Relaxed structures from a DFT study of F on O's site next to interstitial H in SnO (P4/nmm)

They can include metastable forms, forms that only their symmetry keeps from distorting, and reference structures, such as a clean host or a free molecule. Many lattices were held, and may come from another functional. Learned potentials proposed many of the starting structures, and made any amorphous part.

A supercell with the defect (1 F, 1 H, 59 O and 60 Sn atoms, charge +2), relaxed in r2SCAN:
121
Lattice="-3.8079 -7.6159 9.8774 7.6159 3.8079 9.8774 -7.6159 11.4238 0" pbc="T T T"
Sn -2.843 4.757 1.15
Sn -6.651 8.65 1.162
Sn -0.936 -0.905 3.807
Sn -4.818 2.841 3.806
Sn -0.944 2.846 3.785
Sn -4.792 6.641 3.793
Sn -0.971 6.626 3.758
Sn -4.725 10.485 3.764
O -2.857 -0.911 4.94
O -2.89 2.848 4.899
O 0.988 2.857 4.933
O -0.954 4.724 4.945
O -2.885 6.603 4.906
O -0.996 8.536 4.88
O -4.752 8.552 4.907
O -6.612 10.508 4.918
O -4.714 12.411 4.892
O -0.922 -2.789 4.974
O -4.797 0.952 4.951
O -0.926 0.975 4.993
O -4.818 4.74 4.961
O -6.687 6.691 4.998
O -2.859 10.472 4.97
Sn -2.846 -2.801 6.132
Sn -2.876 0.97 6.101
Sn 1.007 0.97 6.074
Sn -6.689 4.743 6.132
Sn -2.877 4.728 6.069
Sn 0.956 4.758 6.08
Sn -2.857 8.534 6.069
Sn -6.629 8.617 6.093
Sn -2.854 12.409 6.073
Sn -4.782 -0.957 8.713
Sn -1.011 -0.927 8.708
Sn -4.818 2.807 8.703
Sn -0.938 2.757 8.723
Sn -8.553 2.88 8.72
Sn 2.869 2.89 8.684
Sn -0.945 6.439 8.654
Sn -4.766 6.624 8.694
Sn -8.535 6.718 8.709
Sn 2.814 6.681 8.69
Sn -4.845 10.486 8.66
Sn -0.942 10.692 8.734
Sn -0.916 14.427 8.715
F -0.998 8.426 9.73
O 0.969 -0.92 9.761
O -2.891 2.809 9.82
O 4.732 2.998 9.85
O -4.802 4.727 9.838
O -8.501 4.825 9.837
O 2.797 4.808 9.827
O 4.732 6.691 9.817
O -0.961 12.556 9.849
O -2.81 -4.724 9.854
O -4.757 -2.866 9.88
O -0.941 -2.797 9.887
O -6.689 -0.987 9.854
O -2.886 -0.94 9.884
O 3.048 0.845 9.866
O -8.62 0.906 9.868
O -4.809 0.931 9.882
O -0.957 0.935 9.946
O -6.71 2.823 9.918
O 1.04 2.756 9.884
O -10.417 2.934 9.891
O -0.924 4.638 9.875
O 6.689 4.831 9.94
O -2.849 6.568 9.864
O 0.878 6.67 9.881
O -6.6 6.757 9.891
O 2.813 8.574 9.919
O -4.64 8.671 9.898
O 0.825 10.446 9.878
O -2.318 10.414 10.5
Sn -2.798 -6.594 11.043
Sn -2.856 -2.843 11.04
Sn 0.94 -2.808 11.025
Sn -6.694 0.918 11.039
Sn -2.904 0.937 11.047
Sn 0.986 0.921 11.037
Sn -2.89 4.648 11.011
Sn 0.97 4.725 11.038
Sn -6.661 4.769 11.032
Sn 4.734 4.862 11.022
Sn 4.755 1.235 11.117
Sn 1.012 8.534 11.053
Sn -3.011 8.296 11.179
H -1.675 10.428 11.249
Sn -0.931 -4.718 13.642
Sn -4.801 2.844 13.634
Sn -0.97 -0.933 13.661
Sn 2.91 -0.927 13.699
Sn -0.971 2.829 13.678
Sn 2.844 2.864 13.679
Sn -0.96 6.633 13.702
Sn -4.752 6.696 13.698
Sn -0.94 10.508 13.751
O 0.973 -4.695 14.814
O -0.955 -2.818 14.813
O -2.888 -0.958 14.812
O 0.973 -0.93 14.776
O 2.881 0.962 14.84
O -2.913 2.84 14.788
O 0.942 2.828 14.824
O -4.781 4.78 14.779
O -0.949 8.569 14.813
O 2.9 -2.823 14.86
O 4.808 -0.913 14.896
O -0.987 0.945 14.854
O -0.989 4.706 14.852
O 0.906 6.633 14.878
O -2.855 6.651 14.86
Sn 0.955 -2.809 15.968
Sn -2.913 0.938 15.952
Sn 0.952 0.945 15.978
Sn -2.893 4.729 15.957
Sn 0.928 4.723 16.004
Sn -2.829 8.578 16.015
Sn 2.882 -0.923 18.59
Sn -0.977 2.848 18.595
